{"formula": "non-crystalline HfO₂", "case": "reaction Hf-O + H2O → Hf-OH + H-O of one molecule with one Hf-O bond, at one 2.48 Å bond picked as typical, with the attacked Hf bonded to 7 O, and the leaving O to 3 Hf at angles of 96° and 138° to the bond, in the product", "xc": "r2SCAN+rVV10", "remark": "a learned potential made the glass; other bonds change too; the search may have missed a lower form", "distance between the attacked Hf and the leaving O [Å]": 3.12, "Hf–O distance (attacked atom to the molecule's O) [Å]": 2.25, "separation between the incoming molecule's O and the transferred H [Å]": 3.07, "internuclear distance r from the migrating H to the leaving-group O [Å]": 0.99}
{"formula": "amorphous Hf2Si2O5N2", "case": "reaction Hf-O + H2O → Hf-OH + H-O of one molecule with one Hf-O bond, at one 2.11 Å bond picked as typical, with the attacked Hf bonded to 4 O and 2 N, and the leaving O to 1 Si and 2 Hf at angles of 97° and 100° to the bond, at the transition state", "xc": "r2SCAN+rVV10", "remark": "a learned potential made the glass; other bonds change too; the attacked bond doesn't fully break; a higher saddle may lie on the way", "distance between the attacked Hf and the leaving O [Å]": 2.35, "Hf–O distance (attacked atom to the molecule's O) [Å]": 2.28, "separation between the incoming molecule's O and the transferred H [Å]": 1.48, "internuclear distance r from the migrating H to the leaving-group O [Å]": 1.04}